Task: estimate the rVV10 result for lead replacing tantalum (site 2 of 2) in 6R-tantalum diselenide (R3m, rhombohedral) (1-in-8 replacement).
Answer: average DOS within approximately ±0.4 eV of the Fermi level 0.563 states/eV per atom

Q: What does DFT-r2SCAN give for a (110)-oriented surface of AlNY3 (Cmcm, orthorhombic) (6.8 Å slab)?
A: The average DOS within approximately ±0.4 eV of the Fermi level is 0.714 states/eV per atom.

Task: estimate the HSE12s result for Al2GaLa2Si3 (Pm, monoclinic).
Answer: average DOS within approximately ±0.4 eV of the Fermi level 0.344 states/eV per atom

Task: estimate the optB88-vdW result for Ga2In2P3Sb (Cm, monoclinic).
Answer: average DOS within approximately ±0.4 eV of the Fermi level 0.037 states/eV per atom